Q: What does rev-vdW-DF2 give for AlCl on unpassivated, bare Cu(111) (undissociated, 1.14 molecules/nm²)?
A: The shortest Al-Cu bond length between adsorbate and surface is 2.41 angstrom.